Computed values

[r2SCAN] monoclinic Nd₃Rh₇Sb₄ [C2/m]: shear modulus μ = 53 GPa, tensile modulus = 141 GPa
[r2SCAN] tetragonal MgMn₂Ni₉ [P4/mmm]: shear modulus μ = 89 GPa, tensile modulus = 227 GPa
[r2SCAN+U] α-AgVO3 [C2/c]: shear modulus μ = 10 GPa, tensile modulus = 27 GPa
[r2SCAN+rVV10] tetragonal ordered Ga₀.₅Al₀.₅Sb [P4̄m2]: shear modulus μ = 33 GPa, tensile modulus = 84 GPa
[r2SCAN] orthorhombic Mn₆Rh₅Al [Cmmm]: shear modulus μ = 89 GPa, tensile modulus = 225 GPa
[r2SCAN] Lu2Fe3Al [R-3m]: shear modulus μ = 65 GPa, tensile modulus = 158 GPa
[r2SCAN] monoclinic BeAlSiO₄(OH) [P2₁/c]: shear modulus μ = 101 GPa, tensile modulus = 249 GPa
[r2SCAN] CuHg2AlTe4 [I-42m]: shear modulus μ = 19 GPa, tensile modulus = 50 GPa
[r2SCAN] hexagonal Zr₂PbN [P6₃/mmc]: shear modulus μ = 61 GPa, tensile modulus = 160 GPa
[r2SCAN+rVV10] orthorhombic Hg₂CdTe₂Se [Imm2]: shear modulus μ = 13 GPa, tensile modulus = 37 GPa
[r2SCAN] ReSi [P213]: shear modulus μ = 99 GPa, tensile modulus = 265 GPa
[r2SCAN] monoclinic CeZr₁₁O₂₄ [Cm]: shear modulus μ = 69 GPa, tensile modulus = 185 GPa
[r2SCAN] hexagonal Hf₃Cu₄Si₂ [P6̄2m]: shear modulus μ = 90 GPa, tensile modulus = 228 GPa
[r2SCAN+U] monoclinic CaNi(SO₄)₂ [C2/m]: shear modulus μ = 42 GPa, tensile modulus = 105 GPa
[r2SCAN] triclinic Lu₁₇Al₆RuO₃₆ [P1]: shear modulus μ = 78 GPa, tensile modulus = 202 GPa
[r2SCAN] tetragonal K₃Mg₂F₇ [I4/mmm]: shear modulus μ = 34 GPa, tensile modulus = 86 GPa
[r2SCAN+rVV10] CdZnSi2P4 [I-4]: shear modulus μ = 50 GPa, tensile modulus = 126 GPa
[r2SCAN+rVV10] trigonal Sr₉Sn₃N₂ [P3̄m1]: shear modulus μ = 25 GPa, tensile modulus = 61 GPa
[r2SCAN+rVV10] rhombohedral YSb₃Te₆ [R3m]: shear modulus μ = 20 GPa, tensile modulus = 50 GPa
[r2SCAN+rVV10] SrCaGe [Pnma]: shear modulus μ = 25 GPa, tensile modulus = 62 GPa
[r2SCAN] FeTh5Se4 [C2/m]: shear modulus μ = 39 GPa, tensile modulus = 103 GPa
[r2SCAN] Cr4Al [I4/mmm]: shear modulus μ = 119 GPa, tensile modulus = 263 GPa
[r2SCAN] tetragonal Nb₅Mo₄ [I4/mmm]: shear modulus μ = 80 GPa, tensile modulus = 214 GPa
[r2SCAN] C49 ZrSi₂: shear modulus μ = 101 GPa, tensile modulus = 240 GPa [experiment: Young's modulus = 234.8 GPa (orthorhombic)]